Calculated properties

* InP, Sr substitutional on In: HSE06 minimum Sr–P interatomic distance in charge state +1 2.88 angstrom, off-centre displacement of the Sr atom at charge +1 1.04 angstrom, minimum Sr–P interatomic distance in charge state 0 2.79 angstrom, off-centre displacement of the Sr atom at charge 0 0.79 angstrom, minimum Sr–P interatomic distance in charge state -1 2.77 angstrom, off-centre displacement of the Sr atom at charge -1 0.17 angstrom